First-principles data

crystal, space group, case, theory, remark, K_0 [GPa]
triclinic Co-Pd-Pt-Ni compound Co₂PdPtNi₅, P-1, "ordering with P-1 symmetry, 100% of pairs unlike", EAM (force field), -, 188
rhombohedral magnesium niobium carbide (MgNb₂C), R3m, -, SevenNet-0 (machine-learned potential), -, 111
Sn3Se4, Pbam, -, MACE-MPA-0 (machine-learned potential), doubtful: it relaxed to a cell whose proportions differ from the given one's by over 8%, 20
ZrPd8, I4/mmm, -, EAM (force field), -, 152
cubic yttrium gallium nitride (Y₆Ga₂N), Fm-3m, -, PBEsol, -, 67
Ag2TiCl6, R-3, on the lattice of Ag2ZrCl6, PET-MAD-S 1.6+D3(BJ) (machine-learned potential), -, 12
trigonal SSe₉Sn₄Ti, P3m1, -, r2SCAN+rVV10, -, 34
WMn2AlB4, Pmmm, -, HSE12s, doubtful, 161
hexagonal BaGe₃O₄, P-62c, in the unit cell of BaSn₃O₄, r2SCAN, -, 16
cubic hafnium gallium carbide (Hf₃GaC), Pm-3m, -, LDA, -, 169
CsBe4As2P, C2/m, -, SevenNet-0 (machine-learned potential), -, 42
LiZn2AlSe4, I-4, on the lattice of LiCd2AlSe4, r2SCAN, -, 31